Computed values

compound	symmetry	theory	remark	result
Zr2TiAu	P4/mmm	EAM (force field)	-	arithmetic mean of the Voigt and Reuss shear moduli 27.15 GPa; VRH-averaged elastic modulus E 75.57 GPa; C11 166.0 GPa; C12 78.09 GPa; C13 109.0 GPa; C33 125.9 GPa
MoIr2Co	I4/mmm	SevenNet-0 (machine-learned potential)	-	arithmetic mean of the Voigt and Reuss shear moduli 62.81 GPa; VRH-averaged elastic modulus E 173.8 GPa; C11 321.9 GPa; C12 231.9 GPa; C13 230.9 GPa; C33 251.8 GPa
VCo5	Cmmm	MEAM (force field)	-	arithmetic mean of the Voigt and Reuss shear moduli 68.25 GPa; VRH-averaged elastic modulus E 183.0 GPa; Poisson's ratio (Hill) 0.340; polycrystalline longitudinal sound velocity 5.728 km/s; v_t (polycrystal) 2.817 km/s; Debye temperature from elastic constants 421.9 K
Al5As3Sb2	Cm	PBEsol	-	arithmetic mean of the Voigt and Reuss shear moduli 34.27 GPa; VRH-averaged elastic modulus E 87.17 GPa; Poisson's ratio (Hill) 0.272; theoretical Vickers hardness (H_v, empirical model) 5.175 GPa; polycrystalline longitudinal sound velocity 5.257 km/s
Ga2Ge2O7	C2/m	SevenNet-0 (machine-learned potential)	-	arithmetic mean of the Voigt and Reuss shear moduli 46.10 GPa; VRH-averaged elastic modulus E 125.6 GPa; Poisson's ratio (Hill) 0.362; polycrystalline longitudinal sound velocity 6.456 km/s; v_t (polycrystal) 3.003 km/s; Debye temperature from elastic constants 443.4 K
RhAg2Zn3	P4/mmm	PET-OMAD-S (machine-learned potential)	-	arithmetic mean of the Voigt and Reuss shear moduli 41.69 GPa; VRH-averaged elastic modulus E 112.2 GPa; C11 164.6 GPa; C12 100.5 GPa; C13 109.8 GPa; C33 130.3 GPa
V3MoB4	Pm	SevenNet-0 (machine-learned potential)	-	arithmetic mean of the Voigt and Reuss shear moduli 97.49 GPa; VRH-averaged elastic modulus E 262.0 GPa; max. Γ phonon freq. (computed cell) 692.6 cm-1; ΔE_mix vs. Pnma VB and Pnma MoB 16.68 meV/atom; Poisson's ratio (Hill) 0.344; polycrystalline longitudinal sound velocity 8.009 km/s
Y2Ni2O5	P42/m	HSE06	-	arithmetic mean of the Voigt and Reuss shear moduli 70.40 GPa; VRH-averaged elastic modulus E 185.8 GPa; C11 276.9 GPa; C12 119.3 GPa; C13 85.94 GPa; C33 419.9 GPa
Na2MnBr2Cl2	Pmm2	MACE-MPA-0 (machine-learned potential)	-	arithmetic mean of the Voigt and Reuss shear moduli 9.58 GPa; VRH-averaged elastic modulus E 24.35 GPa; max. Γ phonon freq. (computed cell) 217.2 cm-1; Poisson's ratio (Hill) 0.271; polycrystalline longitudinal sound velocity 3.277 km/s; v_t (polycrystal) 1.837 km/s
Sc2HfPd3Ge3	Amm2	PET-OMat-S (machine-learned potential)	-	arithmetic mean of the Voigt and Reuss shear moduli 52.13 GPa; VRH-averaged elastic modulus E 137.5 GPa; Poisson's ratio (Hill) 0.319; polycrystalline longitudinal sound velocity 4.781 km/s; v_t (polycrystal) 2.467 km/s; Debye temperature from elastic constants 317.6 K
Cr3Rh7	C2/m	MACE-MPA-0 (machine-learned potential)	not the ground state	arithmetic mean of the Voigt and Reuss shear moduli 141.1 GPa; VRH-averaged elastic modulus E 351.6 GPa; Poisson's ratio (Hill) 0.246; polycrystalline longitudinal sound velocity 6.297 km/s; v_t (polycrystal) 3.654 km/s; Debye temperature from elastic constants 503.6 K
VFeCo4B8	C2/m	PET-OMat-S (machine-learned potential)	-	arithmetic mean of the Voigt and Reuss shear moduli 143.3 GPa; VRH-averaged elastic modulus E 368.2 GPa; max. Γ phonon freq. (computed cell) 880.2 cm-1; ΔE_mix vs. Immm FeCo2B4 and Immm VCo2B4 10.95 meV/atom; Poisson's ratio (Hill) 0.285; polycrystalline longitudinal sound velocity 8.511 km/s
V2FeS4	Pm	PET-OMat-S (machine-learned potential)	-	arithmetic mean of the Voigt and Reuss shear moduli 39.34 GPa; VRH-averaged elastic modulus E 97.39 GPa; max. Γ phonon freq. (computed cell) 411.8 cm-1; ΔE_mix vs. P63/m V3S4 and P63/m Fe3S4 -5.456 meV/atom; Poisson's ratio (Hill) 0.238; polycrystalline longitudinal sound velocity 5.246 km/s
TaNb2Mo2W	C2/m	PET-MAD-S 1.6 (machine-learned potential)	-	arithmetic mean of the Voigt and Reuss shear moduli 63.30 GPa; VRH-averaged elastic modulus E 168.1 GPa; max. Γ phonon freq. (computed cell) 216.2 cm-1; ΔE_mix vs. P2/m TaNb2Mo3 and P2/m TaNb2W3 3.067 meV/atom; Poisson's ratio (Hill) 0.327; polycrystalline longitudinal sound velocity 4.492 km/s
Cd6S4TeSe	C2	PET-OMAD-S+D3(BJ) (machine-learned potential)	-	arithmetic mean of the Voigt and Reuss shear moduli 34.97 GPa; VRH-averaged elastic modulus E 91.01 GPa; max. Γ phonon freq. (computed cell) 280.6 cm-1; Poisson's ratio (Hill) 0.301; polycrystalline longitudinal sound velocity 4.257 km/s; v_t (polycrystal) 2.270 km/s
Al2In2PAsSb2	Amm2	PBEsol	-	arithmetic mean of the Voigt and Reuss shear moduli 28.43 GPa; VRH-averaged elastic modulus E 73.16 GPa; max. Γ phonon freq. (computed cell) 358.2 cm-1; ΔE_mix vs. Amm2 Al4PAsSb2 and Amm2 In4PAsSb2 7.830 meV/atom; Poisson's ratio (Hill) 0.287; theoretical Vickers hardness (H_v, empirical model) 4.293 GPa